PdPt3Ni4Si8 in Pm
functional: PBEsol
average nearest-neighbor distance at the 10-coordinate Pd site: 2.617 angstrom

Ni2PtPdSi4 in Pm, monoclinic
functional: r2SCAN
average nearest-neighbor distance at the 10-coordinate Pd site: 2.588 angstrom

AlCd2Pd in Pm, monoclinic
functional: PBEsol
average nearest-neighbor distance at the 10-coordinate Pd site: 2.795 angstrom

Pd4GeSi3 in Pm, monoclinic
functional: PBEsol
average nearest-neighbor distance at the 10-coordinate Pd site: 2.675 angstrom

Pd2Co2GeSi3 in Pm, monoclinic
functional: PBEsol
average nearest-neighbor distance at the 10-coordinate Pd site: 2.630 angstrom

Pd2GeSi in P21/m
functional: PBEsol
average nearest-neighbor distance at the 10-coordinate Pd site: 2.690 angstrom

PdNiSi2 in Pm
functional: PBEsol
average nearest-neighbor distance at the 10-coordinate Pd site: 2.604 angstrom

Ni2PdIrSi4 in Pm, monoclinic
functional: PBEsol
average nearest-neighbor distance at the 10-coordinate Pd site: 2.594 angstrom